DFT results

Calculations on the band of the antisymmetric Si-C stretch of CH3 bonded to Mo and Si (one mode per cell) at the reacting site before the step F* + SiMe3* → SiMe3F (earlier: SiMe3F dissociates at its bond to F) on clean Mo(110) (A_cell = 1.1 nm²) with PBEsol (remark: not checked against measurements) yield an infrared intensity (per cell, field normal to the surface) of 0.0 km/mol. Calculations on the band of the O-H stretch of OH bonded to Hf and Si (2 modes per cell) at the reacting site after the step O-H* + HfCl4 → O-HfCl3* + HCl on OH/Si(111) at 1 ML coverage (one OH atop each surface Si) (A_cell = 1.2 nm²) with PBEsol (remark: not checked against measurements; an idealized termination; the product may have lower forms) yield an infrared intensity (per cell, field normal to the surface) of 42 km/mol. With r²SCAN+rVV10, we obtain for the band of the Si-O stretch of OH bonded to Si (mixed with the bend of OH bonded to Si; motion of the slab's own bonds; the higher in wavenumber of 2 such; one mode per cell) at the reacting site after the step O-SiMe3* + MoO2Cl2 → O-MoO2Cl* + SiMe3Cl (earlier: SiMe3(NMe2) binds at O-H and loses NMe2 as HNMe2) on α-cristobalite SiO2(101) with 4.9 single silanols per nm² (1.6 nm² cell) (remark: not checked against measurements; the product may have lower forms) an infrared intensity (per cell, field normal to the surface) of 0.0 km/mol. With PBEsol, we obtain for the band of the antisymmetric C-H stretch of CH2 bonded to C and Zn (mixed with the antisymmetric C-H stretch of CH3 bonded to C; one mode per cell) at the reacting site after the step ZnEt2 → ZnEt* + Et* on clean Rh(111) (A_cell = 1.0 nm²) (remark: not checked against measurements; the product may have lower forms) an infrared intensity (per cell, field normal to the surface) of 0.0 km/mol.